DFT results

According to r2SCAN + Landauer transport, a CsCl-type RuAl bicrystal with Mg-for-Al substitution at its Σ5 (310)[001] symmetric tilt boundary (GB solute coverage = 3.55 atoms nm⁻²) (remark: this method missed its lab check on pure metals' clean boundaries; may not be converged) has a specific resistance added to the clean boundary's of 0.080 fΩ m², a specific resistance of 2.47 fΩ m², a mean electron reflection probability of 76.3 % and a Landauer conductance per area of 0.3090 ×10¹⁵ S/m².

According to LAK + Landauer transport, Cl substituting for Al at the Σ3 (112)[1-10] symmetric tilt grain boundary in CsCl-type NiAl (1.24 solute atoms per nm²) (remark: the same calculation in r2SCAN missed its lab check on pure metals' clean boundaries; may not be converged) has a specific resistance added to the clean boundary's of 0.151 fΩ m², a specific resistance of 0.457 fΩ m², a mean electron reflection probability of 32.3 % and a Landauer conductance per area of 0.7072 ×10¹⁵ S/m².

According to LAK + Landauer transport, H at the Σ5 (001) twist grain boundary in bcc Mo (interstitial, 1.01 solute atoms per nm²) (remark: the same calculation in r2SCAN missed its lab check on pure metals' clean boundaries; may not be converged) has a specific resistance added to the clean boundary's of 0.040 fΩ m², a specific resistance of 1.23 fΩ m², a mean electron reflection probability of 59.5 % and a Landauer conductance per area of 0.4845 ×10¹⁵ S/m².

At the LAK + Landauer transport level, the C interstitial solute at the 64° (8 -9 1 12)/(3 2 -5 -18) asymmetric GB in hcp-Ru (rank 66 among 106 sites, lowest MLIP energy first, solute density 0.8 nm⁻²) (remark: the same calculation in r2SCAN missed its lab check on pure metals' clean boundaries) shows a specific resistance added to the clean boundary's of -0.015 fΩ m², a specific resistance of 0.683 fΩ m², a mean electron reflection probability (incident from the (8 -9 1 12) grain) of 53.2 %, a mean electron reflection probability (incident from the (3 2 -5 -18) grain) of 55.2 % and a Landauer conductance per area of 0.7933 ×10¹⁵ S/m².